Crystal; Space group; Case; Method; Remark; Result
4H-SiC; P63mc; Er on C's site, 4H polytype, quasi-cubic (k) C site, charge +2, 1 unpaired electron, Er relaxed off the site, no free-carrier scattering, averaged over directions; r2SCAN + T-matrix and Boltzmann transport; "this method missed its lab check on dopants that give free carriers; the defect's scattering is probably a little low; leaves out scattering by the defect's spin or reorientation"; "lattice thermal conductivity at 300 K (1e17 defects/cm³) 420 W/(m K); lattice thermal conductivity at 300 K (1e18 defects/cm³) 373 W/(m K); lattice thermal conductivity at 300 K (1e19 defects/cm³) 237 W/(m K); lattice thermal conductivity at 300 K (1e20 defects/cm³) 86.2 W/(m K)"
zinc selenide (ZnSe); -; Be(Zn) defect, neutral point defects, number density 1·10²⁰ cm⁻³; PBEsol (partly with r2SCAN force constants) + T-matrix and Boltzmann transport; "the same calculation in r2SCAN missed its lab check; a lower structure may have been missed; this charge state may not be the stable one"; "lattice thermal conductivity at 300 K (free paths limited by boundaries to 20 nm) 3.48 W/(m K); lattice thermal conductivity at 300 K (free paths limited by boundaries to 100 nm) 6.74 W/(m K); lattice thermal conductivity at 300 K (free paths limited by boundaries to 1000 nm) 11.8 W/(m K)"
C; Fd3̄m; As(C) defect, q = +1, without phonon-carrier scattering; PBEsol (partly with r2SCAN force constants) + T-matrix and Boltzmann transport; "the same calculation in r2SCAN missed its lab check on dopants that give free carriers; from a small supercell, whose images affect the defect strongly"; "lattice thermal conductivity at 300 K (1e17 defects/cm³) 2290 W/(m K); lattice thermal conductivity at 300 K (1e18 defects/cm³) 2140 W/(m K); lattice thermal conductivity at 300 K (1e19 defects/cm³) 1520 W/(m K); lattice thermal conductivity at 300 K (1e20 defects/cm³) 592 W/(m K)"
zinc-blende InP; F-43m; Er on In's site, neutral, 1e20 defects/cm³; r2SCAN + T-matrix and Boltzmann transport; this method missed its lab check; "lattice thermal conductivity at 300 K (free paths limited by boundaries to 20 nm) 4.01 W/(m K); lattice thermal conductivity at 300 K (free paths limited by boundaries to 100 nm) 8.83 W/(m K); lattice thermal conductivity at 300 K (free paths limited by boundaries to 1000 nm) 16.3 W/(m K)"
MgO; Fm-3m; N on O's site, charge -1, no free-carrier scattering; PBEsol (partly with r2SCAN force constants) + T-matrix and Boltzmann transport; "the same calculation in r2SCAN missed its lab check on dopants that give free carriers; the defect's scattering is probably a little low"; "lattice thermal conductivity at 300 K (1e17 defects/cm³) 54.2 W/(m K); lattice thermal conductivity at 300 K (1e18 defects/cm³) 54.2 W/(m K); lattice thermal conductivity at 300 K (1e19 defects/cm³) 53.9 W/(m K); lattice thermal conductivity at 300 K (1e20 defects/cm³) 51.2 W/(m K); lattice thermal conductivity at 300 K (1e21 defects/cm³) 39.4 W/(m K)"
ZnInGaO4; R3m; vacancy on Zn's site, ordered model, charge -2, no free-carrier scattering, 1e20 defects/cm³, averaged over directions; PBEsol (partly with r2SCAN force constants) + T-matrix and Boltzmann transport; "the same calculation in r2SCAN missed its lab check on dopants that give free carriers; the defect's scattering is probably a little low; the real, disordered material conducts heat much less well; a lower structure may have been missed; this charge state may not be the stable one"; "lattice thermal conductivity at 300 K (free paths limited by boundaries to 20 nm) 4.46 W/(m K); lattice thermal conductivity at 300 K (free paths limited by boundaries to 100 nm) 7.18 W/(m K); lattice thermal conductivity at 300 K (free paths limited by boundaries to 1000 nm) 11.9 W/(m K)"
wurtzite BeO; -; Ge(Be) defect, +2 charge state, 1 × 10²⁰ defects per cm³, excluding scattering by free carriers, isotropic average; HSE06 (partly with r2SCAN force constants) + T-matrix and Boltzmann transport; "the same calculation in r2SCAN missed its lab check on dopants that give free carriers; the defect's scattering is probably a little low"; "lattice thermal conductivity at 300 K (free paths limited by boundaries to 20 nm) 42.8 W/(m K); lattice thermal conductivity at 300 K (free paths limited by boundaries to 100 nm) 86.7 W/(m K); lattice thermal conductivity at 300 K (free paths limited by boundaries to 1000 nm) 127 W/(m K)"
beta-Ga2O3; C2/m; N on O's site, threefold (two tetrahedral Ga neighbors) O site, charge +1, N relaxed off the site, no free-carrier scattering, 1e20 defects/cm³, averaged over directions; PBEsol (partly with r2SCAN force constants) + T-matrix and Boltzmann transport; "the same calculation in r2SCAN missed its lab check on dopants that give free carriers; the defect's scattering is probably a little low"; lattice thermal conductivity at 300 K (with only the defect's force-constant change) 15.2 W/(m K)
gallium phosphide (GaP); -; Y(Ga) defect, neutral point defects, number density 1·10²⁰ cm⁻³; r2SCAN + T-matrix and Boltzmann transport; this method missed its lab check; "lattice thermal conductivity at 300 K (free paths limited by boundaries to 20 nm) 6.02 W/(m K); lattice thermal conductivity at 300 K (free paths limited by boundaries to 100 nm) 12.0 W/(m K); lattice thermal conductivity at 300 K (free paths limited by boundaries to 1000 nm) 19.8 W/(m K)"
aluminum nitride (AlN); -; Feᵢ defect, neutral charge state, spin moment 2 μ_B, defect density 1×10²⁰ cm⁻³; r2SCAN + T-matrix and Boltzmann transport; "this method missed its lab check; leaves out scattering by the defect's spin or reorientation"; "lattice thermal conductivity at 300 K (perpendicular to c) 142 W/(m K); lattice thermal conductivity at 300 K (along c) 140 W/(m K)"
alpha-Al2O3; R-3c; S on O's site, neutral, 1e20 defects/cm³, averaged over directions; r2SCAN + T-matrix and Boltzmann transport; this method missed its lab check; "lattice thermal conductivity at 300 K (free paths limited by boundaries to 20 nm) 11.4 W/(m K); lattice thermal conductivity at 300 K (free paths limited by boundaries to 100 nm) 18.7 W/(m K); lattice thermal conductivity at 300 K (free paths limited by boundaries to 1000 nm) 28.0 W/(m K)"
gallium nitride (GaN); -; As(Ga) defect, +2 charge state, 1 × 10²⁰ defects per cm³, excluding scattering by free carriers, isotropic average; PBEsol (partly with r2SCAN force constants) + T-matrix and Boltzmann transport; "the same calculation in r2SCAN missed its lab check on dopants that give free carriers; the defect's scattering is probably a little low"; "lattice thermal conductivity at 300 K (free paths limited by boundaries to 20 nm) 17.8 W/(m K); lattice thermal conductivity at 300 K (free paths limited by boundaries to 100 nm) 44.7 W/(m K); lattice thermal conductivity at 300 K (free paths limited by boundaries to 1000 nm) 96.5 W/(m K)"
monoclinic HfO2; P21/c; vacancy on O's site, fourfold O site, neutral, averaged over directions; r2SCAN + T-matrix and Boltzmann transport; "this method missed its lab check; the host's anharmonic force constants fit less well than usual; a lower structure may have been missed; this charge state may not be the stable one"; "lattice thermal conductivity at 300 K (1e17 defects/cm³) 13.0 W/(m K); lattice thermal conductivity at 300 K (1e18 defects/cm³) 13.0 W/(m K); lattice thermal conductivity at 300 K (1e19 defects/cm³) 13.0 W/(m K); lattice thermal conductivity at 300 K (1e20 defects/cm³) 12.3 W/(m K); lattice thermal conductivity at 300 K (1e21 defects/cm³) 8.98 W/(m K)"
c-BN; -; F(N) defect, q = +1, S = 1/2, n_def = 1 × 10²⁰ cm⁻³, no scattering by free electrons or holes; r2SCAN + T-matrix and Boltzmann transport; "this method missed its lab check on dopants that give free carriers; leaves out scattering by the defect's spin or reorientation; rough, as an atom is too loosely held to be harmonic"; lattice thermal conductivity at 300 K (with only the defect's mass change) 764 W/(m K)
zinc-blende GaAs; F-43m; interstitial Fe, charge +1, 3 unpaired electrons, no free-carrier scattering, 1e20 defects/cm³; r2SCAN + T-matrix and Boltzmann transport; "this method missed its lab check on dopants that give free carriers; the defect's scattering is probably a little low; leaves out scattering by the defect's spin or reorientation"; "lattice thermal conductivity at 300 K (free paths limited by boundaries to 20 nm) 5.57 W/(m K); lattice thermal conductivity at 300 K (free paths limited by boundaries to 100 nm) 10.6 W/(m K); lattice thermal conductivity at 300 K (free paths limited by boundaries to 1000 nm) 16.8 W/(m K)"
cubic BAs; -; C(B) defect, uncharged, spin moment 1 μ_B per defect, 1e20 defects per cm³; PBEsol (partly with r2SCAN force constants) + T-matrix and Boltzmann transport; "the same calculation in r2SCAN missed its lab check; leaves out scattering by the defect's spin or reorientation; rough, as its electronic state depends on the k-points; sensitive to a small gap between the defect's levels"; "lattice thermal conductivity at 300 K (free paths limited by boundaries to 20 nm) 21.0 W/(m K); lattice thermal conductivity at 300 K (free paths limited by boundaries to 100 nm) 66.8 W/(m K); lattice thermal conductivity at 300 K (free paths limited by boundaries to 1000 nm) 157 W/(m K)"
monoclinic ZrO₂; -; Mg(Zr) defect, charge state -2, free-carrier scattering neglected, defect concentration 1×10²⁰ cm⁻³, lattice parameters a < b < c; PBEsol (partly with r2SCAN force constants) + T-matrix and Boltzmann transport; "the same calculation in r2SCAN missed its lab check on dopants that give free carriers; the defect's scattering is probably a little low; the host's anharmonic force constants fit less well than usual"; "lattice thermal conductivity at 300 K (along a) 8.94 W/(m K); lattice thermal conductivity at 300 K (along b) 10.6 W/(m K); lattice thermal conductivity at 300 K (perpendicular to a and b) 8.09 W/(m K)"
diamond cubic Si; Fd-3m; Mn on Si's site, neutral, 3 unpaired electrons, 1e20 defects/cm³; PBEsol (partly with r2SCAN force constants) + T-matrix and Boltzmann transport; "the same calculation in r2SCAN missed its lab check; leaves out scattering by the defect's spin or reorientation; rough, as its electronic state depends on the k-points; rough, as an atom is too loosely held to be harmonic"; "lattice thermal conductivity at 300 K (with only the defect's mass change) 104 W/(m K); lattice thermal conductivity at 300 K (with only the defect's force-constant change) 29.3 W/(m K)"
β-Si₃N₄; -; Se(N) defect, site: N 2c (3-fold axis), charge state: +1, 1E20 defects/cc, w/o free-carrier scattering, directional avg.; PBEsol (partly with r2SCAN force constants) + T-matrix and Boltzmann transport; "the same calculation in r2SCAN missed its lab check on dopants that give free carriers; the defect's scattering is probably a little low; this method makes the pure crystal's conductivity far too high"; "lattice thermal conductivity at 300 K (free paths limited by boundaries to 20 nm) 17.3 W/(m K); lattice thermal conductivity at 300 K (free paths limited by boundaries to 100 nm) 32.6 W/(m K); lattice thermal conductivity at 300 K (free paths limited by boundaries to 1000 nm) 50.9 W/(m K)"
bixbyite In₂O₃; Ia3̄; Bᵢ defect, +3 charge state, 1 × 10²⁰ defects per cm³, excluding phonon scattering by free carriers; r2SCAN + T-matrix and Boltzmann transport; "this method missed its lab check on dopants that give free carriers; the defect's scattering is probably a little low"; "lattice thermal conductivity at 300 K (free paths limited by boundaries to 20 nm) 3.07 W/(m K); lattice thermal conductivity at 300 K (free paths limited by boundaries to 100 nm) 4.67 W/(m K); lattice thermal conductivity at 300 K (free paths limited by boundaries to 1000 nm) 7.60 W/(m K)"